First-principles data

| compound | system | theory | remark | result |
|---|---|---|---|---|
| free pair of neutral zinc and strontium atoms | lowest-energy state found, ratio of the interatomic potential to the unscreened nuclear repulsion | scalar-relativistic r2SCAN | not checked against measurements | Coulomb screening factor for atoms 2 Å apart 0.000516; Coulomb screening factor for atoms 2.2 Å apart 0.000325; Coulomb screening factor for atoms 2.4 Å apart 0.000207; Coulomb screening factor for atoms 2.6 Å apart 0.000139; Coulomb screening factor for atoms 2.8 Å apart 7.81e-05; Coulomb screening factor for atoms 3 Å apart 2.95e-05 |
| free pair of neutral lithium and aluminum atoms | lowest-energy state found, ratio of the interatomic potential to the unscreened nuclear repulsion | scalar-relativistic r2SCAN | not checked against measurements | Coulomb screening factor for atoms 2 Å apart 3.99e-05; Coulomb screening factor for atoms 2.2 Å apart -0.00236 |